compound	symmetry	theory	average volume per atom [Å^3/atom]
BaAgZn2	Cmcm, no. 63	DFT (r2SCAN)	25
RbPTeSe3	C2/m, no. 12	r2SCAN+rVV10	29
KAc2(IO6)(O2)	P2/m, no. 10	DFT (r2SCAN)	15
TlAgFe2Cl8	R-3	r2SCAN+U+rVV10	25